DFT results

SnGeSe2 in Pmn21 was studied in r2SCAN+rVV10, where its computed dE_g^dir/d ln V equals 2.08 eV and its inverse volume compressibility equals 27.7 GPa. Within r2SCAN, monoclinic calcium cobalt silicide (CaCoSi2) in P21/m, #11 is found to have a real relative permittivity (n² − k²) at 633 nm of 3.4 and an imaginary part of the dielectric function at 633 nm of 16. CdAu2F12 in C2/c was studied in r2SCAN, where its m_h* (3° from a*) equals 6.5 m₀, its hole effective mass at 3° from the c axis equals 18 m₀ and its b-axis hole mass m_h,b equals 20 m₀. Within r2SCAN, orthorhombic magnesium molybdenum nitride (Mg3MoN3) in Cmcm, #63 is found to have a mean Bader charge on magnesium atoms of 1.70 e, a mean Bader charge on molybdenum atoms of 0.85 e and a mean Bader charge on nitrogen atoms of -1.99 e.